## TiCo in Pm-3m, #221, (110) in-plane biaxial strain of +2%
PBEsol+SOC results
density of states N(E) averaged over approximately EF ± 0.2 eV: 1.171 states/eV per atom
maximum local spin moment: 0.710 Bohr magnetons
largest single-atom μ_orb (magnitude): 0.027 Bohr magnetons